Computed values

Compound & Space group & Functional & Result \\
\hline
Zn$_3$V$_2$O$_8$ & Cmce & an optimally tuned hybrid (PBE-based, with a spin-orbit correction) & excess of the minimum direct energy gap over E$_g$ as predicted by the optimally tuned hybrid 0.08 eV \\
Ca$_3$MgTe$_4$ & Cmmm & an optimally tuned hybrid (PBE-based, with a spin-orbit correction) & excess of the minimum direct energy gap over E$_g$ as predicted by the optimally tuned hybrid 0.21 eV \\
Sr$_2$SBr$_2$ & P$\bar{3}$m1 & an optimally tuned hybrid (PBE-based, with a spin-orbit correction) & excess of the minimum direct energy gap over E$_g$ as predicted by the optimally tuned hybrid 0.51 eV \\
orthorhombic ZnSnN$_2$ & Pna2$_1$ & an optimally tuned hybrid (PBE-based, with a spin-orbit correction) & excess of the minimum direct energy gap over E$_g$ as predicted by the optimally tuned hybrid 0.00 eV \\
fergusonite LuNbO$_4$ & C2/c & an optimally tuned hybrid (PBE-based, with a spin-orbit correction) & excess of the minimum direct energy gap over E$_g$ as predicted by the optimally tuned hybrid 0.13 eV \\
LiGe$_2$N$_3$ & Cmc2$_1$ & an optimally tuned hybrid (PBE-based, with a spin-orbit correction) & excess of the minimum direct energy gap over E$_g$ as predicted by the optimally tuned hybrid 0.00 eV \\
SrO2 & I4/mmm & an optimally tuned hybrid (PBE-based, with a spin-orbit correction) & excess of the minimum direct energy gap over E$_g$ as predicted by the optimally tuned hybrid 0.00 eV \\
CaGeSe2 & Pm & an optimally tuned hybrid (PBE-based, with a spin-orbit correction) & excess of the minimum direct energy gap over E$_g$ as predicted by the optimally tuned hybrid 0.00 eV \\
γ-CuBr & F-43m & an optimally tuned hybrid (PBE-based, with a spin-orbit correction) & excess of the minimum direct energy gap over E$_g$ as predicted by the optimally tuned hybrid 0.00 eV \\
β-NaFeO2-type LiGaSe$_2$ & - & an optimally tuned hybrid (PBE-based, with a spin-orbit correction) & excess of the minimum direct energy gap over E$_g$ as predicted by the optimally tuned hybrid 0.00 eV \\
Sc$_2$Mo$_3$O$_{12}$ & Pbcn & an optimally tuned hybrid (PBE-based, with a spin-orbit correction) & excess of the minimum direct energy gap over E$_g$ as predicted by the optimally tuned hybrid 0.08 eV \\
2H-SiC & - & an optimally tuned hybrid (PBE-based) & excess of the minimum direct energy gap over E$_g$ as predicted by the optimally tuned hybrid 1.89 eV; optimally tuned α$_{SR}$ 25.0 %; position variance ⟨r²⟩ − ⟨r⟩² of the tuning Wannier function 1.99 Å² \\
GeSiO4 & I-4 & an optimally tuned hybrid (PBE-based, with a spin-orbit correction) & excess of the minimum direct energy gap over E$_g$ as predicted by the optimally tuned hybrid 0.09 eV \\
La2Sn2O7 & Fd-3m & an optimally tuned hybrid (PBE-based, with a spin-orbit correction) & excess of the minimum direct energy gap over E$_g$ as predicted by the optimally tuned hybrid 0.00 eV \\
double perovskite Sr$_2$YTaO$_6$ & - & an optimally tuned hybrid (PBE-based, with a spin-orbit correction) & excess of the minimum direct energy gap over E$_g$ as predicted by the optimally tuned hybrid 0.04 eV \\
CuAlSeS & Cc & an optimally tuned hybrid (PBE-based, with a spin-orbit correction) & excess of the minimum direct energy gap over E$_g$ as predicted by the optimally tuned hybrid 0.00 eV \\